{"formula": "AuGeTe", "sg": "Pmn21", "case": "element: Te", "xc": "r²SCAN, initial state alone", "mean initial-state Te 3d5/2 core-level binding energy [eV]": 572.29, "range of initial-state Te 3d5/2 binding energies across sites [eV]": 0.00}